The band of the rock of CH3 bonded to N (the lower in wavenumber of 2 such; 3 modes per cell) at the reacting site after the step O-H* + SiMe3(NMe2) → O-SiMe2(NMe2)* + CH4 on amorphous SiO2 with a surface OH density of 4.1 nm⁻² (cell area 1.5 nm²) was studied in PBEsol (remark: such values missed their lab check in r2SCAN+rVV10; one small patch, and a learned potential made the glass; the product may have lower forms), where its harmonic wavenumber (intensity-weighted mean) equals 1092 cm-1.
Within r2SCAN+rVV10, a gain peak (mostly the symmetric C-H stretch of CH2 bonded to C and N) in the infrared difference spectrum (after less before, reacting groups only, field normal to the surface, 20 cm-1 line width) of the step Si-H* + Hf(NEtMe)4 → Si-Hf(NEtMe)3* + HNEtMe on (2×1)-reconstructed Si(100) surface with each dimer atom capped by a single H (cell area 1.2 nm²) (remark: the product may have lower forms) is found to have a harmonic wavenumber of 2892 cm-1.
The band of the Si-N stretch of NH2 bonded to Si (mixed with the motion of the slab's own bonds; skeletal bend at Si bonded to four N; 9 modes per cell) on β-Si3N4(0001) with NH2 and NH coverages of 6.0 and 6.0 nm⁻² (cell area 1.5 nm²) was studied in PBEsol (remark: such values missed their lab check in r2SCAN+rVV10), where its harmonic wavenumber (intensity-weighted mean) equals 812 cm-1.
Within RPBE at r2SCAN's lattice, C on O's site next to interstitial H in HfO2 (Pca21) (charge -1, at a 4-fold site of O, C1 symmetry, local vibrational mode: the 2nd highest of 3, a bend or wag of H across its bond to C) is found to have a harmonic wavenumber of 1017 cm-1.